## tetragonal MgZrZn (P4/nmm, #129), +3.6% biaxial strain parallel to (001)
DFT (PBEsol) results
remark: without LO-TO splitting
highest zone-center phonon: 252 cm⁻¹

## SnB2O3F2 (P31m)
r2SCAN+rVV10 results
volume: 10.2 Å³ per atom